Simulation summary

## MAX-phase Ta2GaC, (0001) in-plane biaxial strain of +2.4%, no out-of-plane cell relaxation
r²SCAN+rVV10 results
density of states within about 0.2 eV of the Fermi level: 0.399 states/eV per atom
energy relative to the unstrained cell: 22.79 meV/atom
mean in-plane stress, positive in tension: 10.04 GPa

## TiLi [#129]
rMS-RPBEl results
remark: doubtful
density of states within about 0.2 eV of the Fermi level: 0.857 states/eV per atom
mean Fermi velocity: 2.593 10⁵ m/s

## Cu2PbTe3 [#44]
HSE results
density of states within about 0.2 eV of the Fermi level: 0.108 states/eV per atom

## Ir5Ni [P4/mmm], +2% biaxial strain in the (110) plane
HSE results
density of states within about 0.2 eV of the Fermi level: 0.695 states/eV per atom
energy relative to the unstrained cell: 20.72 meV/atom
mean in-plane stress, positive in tension: 11.75 GPa

## NiGe2 (nickel digermanide) [#58]
HSE results
density of states within about 0.2 eV of the Fermi level: 0.258 states/eV per atom

## Ti2TaGe6 [#21]
r²SCAN+SOC results
density of states within about 0.2 eV of the Fermi level: 0.316 states/eV per atom

## CuAl2-type AgIn2
GGA-PBEsol results
density of states within about 0.2 eV of the Fermi level: 0.393 states/eV per atom

## Ti6HfAl [#187], (0001) in-plane biaxial strain of +0.5%
r²SCAN results
density of states within about 0.2 eV of the Fermi level: 0.819 states/eV per atom
energy relative to the unstrained cell: 0.657 meV/atom
mean in-plane stress, positive in tension: 1.108 GPa

## L12 TaRh3, uniaxially strained by -2.4% along [001]
HSE results
density of states within about 0.2 eV of the Fermi level: 0.334 states/eV per atom
mean Fermi velocity: 7.038 10⁵ m/s
energy relative to the unstrained cell: 9.474 meV/atom
uniaxial stress, positive in tension: -8.434 GPa

## Ca2PdCuP2 [#187]
HISS results
density of states within about 0.2 eV of the Fermi level: 0.155 states/eV per atom

## Rh3Ag [#65], at the lattice parameters of Pd3Ag
LDA results
density of states within about 0.2 eV of the Fermi level: 1.798 states/eV per atom
mean Fermi velocity: 2.938 10⁵ m/s

## AuAl [#198], at the lattice parameters of PtAl
HSE results
density of states within about 0.2 eV of the Fermi level: 0.157 states/eV per atom

## WTlOBr4 [C2/m], +0.8% biaxial strain in the (100) plane
HSE results
density of states within about 0.2 eV of the Fermi level: 0.506 states/eV per atom

## Pd2AuAl [#123]
HSE03 results
density of states within about 0.2 eV of the Fermi level: 0.269 states/eV per atom
mean Fermi velocity: 9.682 10⁵ m/s

## CaCuO2 [P4/mmm], +1% uniaxial strain along [100]
PBEsol+D3(BJ) results
density of states within about 0.2 eV of the Fermi level: 0.178 states/eV per atom
mean Fermi velocity: 6.639 10⁵ m/s

## TaRu3 [P63/mmc]
HISS results
density of states within about 0.2 eV of the Fermi level: 0.710 states/eV per atom